Computed values

initially clean Ag(100) after adsorption of 3.0 Cl atoms per nm², in-plane supercell area: 1.33 nm2 by r2SCAN+rVV10 (remark: from a provisional projection) => ⟨ICOHP⟩ of intact Ag–Ag back bonds, before modification, surface Ag sites taking up 1 added Cl -0.65 eV, mean ICOHP of the intact Ag–Ag back bonds after modification, for surface Ag bonded to 1 added Cl -0.62 eV